Computed values

According to DFT (r2SCAN), KLuMg$_2$Pb$_2$ (P4/nmm) has a magnetic moment of 0.00 μB/atom.
According to r2SCAN+rVV10, KH4F5 (I41/a) has a magnetic moment of 0.00 μB/atom.